Simulation summary

Within DFT-PBE, scandium orthotantalate [C2/c] (in the YTaO$_{4}$ lattice) is found to have a calculated minimum direct band gap of 3.725 eV.
Within PET-MAD-S 1.6 (machine-learned potential), nickel monosilicide [Pmmn] ((100) in-plane biaxial strain of +2.4%, no out-of-plane cell relaxation) is found to have a lowest optical phonon frequency at Γ (imaginary shown as negative) of 162.2 1/cm.